Computed values

Compound, System, Method, Remark, Isotropic ²⁷Al hyperfine coupling a [MHz], Axial ²⁷Al hyperfine coupling b (A∥ = a + 2b) [MHz]
w-aluminium nitride, "C-C pair (C_{N}–C_{N}), charge +1, spin 1/2, about Cs symmetry, nucleus: Al with 4 N at 1.88 to 1.90 Å, 4.92 Å from the atom with the most spin, mean of 2 alike", DD-PBE0 on HSE06 geometries, this charge is never the stable one; the isotropic part lacks core polarization, 4.70, 0.68
sapphire (aluminium oxide), "Hf-Cl pair (Hf_{Al}–Cl_{O}), charge +1, spin 1/2, about C1 symmetry, nucleus: Al with 5 O at 1.77 to 2.04 Å and 1 Cl at 2.13 Å, 4.06 Å from the atom with the most spin", DD-PBE0 on HSE06 geometries, the isotropic part lacks core polarization, 41.3, 2.21